Calculated properties

amorphous InGaZnO₄ with a low mass density of 4.75 g cm⁻³, O atom (bonded to 2 In, 1 Ga and 1 Zn; 3.41 Å from the defect) at an O vacancy holding one H (charge +1; as H on metal; the missing O was bonded to 1 In and 2 Ga; nearest metals In at 2.0 Å, Ga at 2.7 Å, Ga at 2.9 Å, Zn at 3.2 Å and Zn at 3.3 Å)
functional: r²SCAN
remark: not checked against measurements; a learned potential made the glass; includes a lasting rearrangement of the glass; without the cell's charged background, about 0.2 eV higher per unit of positive charge; with the core hole its sign may differ
initial-state ΔBE(O 1s) vs. the O mean in the defect-free film: 0.22 eV
initial-state O 1s core-level shift (CLS) from the same atom's binding energy in the pristine structure: 0.07 eV